DFT results

According to r2SCAN, Ca3Mg3Ni4O12 in Cmmm (remark: doubtful: the cell and its end members may not have kept one structure) has an E_mix (ref. Ca3Ni2O6 and Mg3Ni2O6, both I4/mmm) of 21.17 meV atom⁻¹.